First-principles data

Li1 Pd1 Sb1 in #216 by r2SCAN → energy width of the hyperbolic regime 0.00 eV, chroma 32, perceptual lightness L* 92, a* (CIE 1976 L*a*b*) -6, b* value 32, minimum plasma frequency over polarization directions 7.23 eV
E-phase TiNiSi by r2SCAN → energy width of the hyperbolic regime 0.00 eV, chroma 2, perceptual lightness L* 78, a* (CIE 1976 L*a*b*) -1, b* value 2, flat-surface solar absorptance 44 %
B3 Nb1 Os1 in #63 by r2SCAN → energy width of the hyperbolic regime 0.00 eV, chroma 3, perceptual lightness L* 80, a* (CIE 1976 L*a*b*) -1, b* value 3, minimum plasma frequency over polarization directions 3.50 eV
Ta2Se3S3 in Pm by r2SCAN → energy width of the hyperbolic regime 1.31 eV, chroma 12, perceptual lightness L* 68, a* (CIE 1976 L*a*b*) -1, b* value 12, flat-surface solar absorptance 56 %
FeSi-type PdAl by r2SCAN → energy width of the hyperbolic regime 0.00 eV, chroma 12, perceptual lightness L* 75, a* (CIE 1976 L*a*b*) 11, b* value 4, minimum plasma frequency over polarization directions 4.24 eV
Hf6 Ni1 Si2 in #189 by r2SCAN → energy width of the hyperbolic regime 0.00 eV, chroma 3, perceptual lightness L* 77, a* (CIE 1976 L*a*b*) 3, b* value 0.00, minimum plasma frequency over polarization directions 2.16 eV
Cl2 N1 P1 Ti2 in #164 by r2SCAN → energy width of the hyperbolic regime 0.45 eV, chroma 5, perceptual lightness L* 62, a* (CIE 1976 L*a*b*) -1, b* value 5, minimum plasma frequency over polarization directions 0.11 eV
C4 K1 Tl1 in #65 by r2SCAN+rVV10 → energy width of the hyperbolic regime 1.95 eV, chroma 27, perceptual lightness L* 71, a* (CIE 1976 L*a*b*) 8, b* value 26, minimum plasma frequency over polarization directions 0.49 eV
B4 V1 Y1 in #65 by r2SCAN → energy width of the hyperbolic regime 0.00 eV, chroma 1, perceptual lightness L* 73, a* (CIE 1976 L*a*b*) 1, b* value 1, minimum plasma frequency over polarization directions 2.16 eV
Ni2AlSi3 in Pn-3m by r2SCAN → energy width of the hyperbolic regime 0.00 eV, chroma 11, perceptual lightness L* 71, a* (CIE 1976 L*a*b*) 2, b* value -11, minimum plasma frequency over polarization directions 6.15 eV
P2 Pd15 in #148 by r2SCAN → energy width of the hyperbolic regime 0.00 eV, chroma 5, perceptual lightness L* 82, a* (CIE 1976 L*a*b*) 1, b* value 5, minimum plasma frequency over polarization directions 3.01 eV
S1 Se1 Ta1 in #160 by r2SCAN → energy width of the hyperbolic regime 0.60 eV, chroma 12, perceptual lightness L* 50, a* (CIE 1976 L*a*b*) 3, b* value -11, minimum plasma frequency over polarization directions 0.54 eV